Simulation summary

- TlCu2SnCl8 in P-1, no. 2: r2SCAN+U+rVV10 total magnetic moment per atom 0.00 μB per atom
- MnNi6Al5 in Cmmm, no. 65: r²SCAN C44 135 GPa, C55 134 GPa, C66 26.8 GPa
- CrFeSi in Cmmm, no. 65: HSE computed band gap 0.00 eV
- Y8SnGe5 in I-4, no. 82: r²SCAN average net Bader charge per Y atom 1.61 e, average net Bader charge per Sn atom -2.07 e, average net Bader charge per Ge atom -2.16 e
- Gd6C3Cl5 in C2/m, no. 12: r²SCAN reflectivity for light of wavelength 450 nm 20 %, reflectivity for light of wavelength 550 nm 22 %, reflectivity for light of wavelength 633 nm 22 %, reflectivity for light of wavelength 650 nm 23 %
- Y6Al2N in Fm-3m, no. 225: r²SCAN ε1 at 633 nm -4.9, optical dielectric constant (imaginary part, 633 nm) 20
- Hf2Ti3Ir in P63/mmc: r²SCAN hafnium 5d density of states at the Fermi energy per eV per hafnium atom 1.09, titanium 3d density of states at the Fermi energy per eV per titanium atom 1.34, iridium 5d density of states at the Fermi energy per eV per iridium atom 0.096
- Rb3Ce3PuS8 in R-3m: r2SCAN+rVV10 g(EF) 1.02 per eV per atom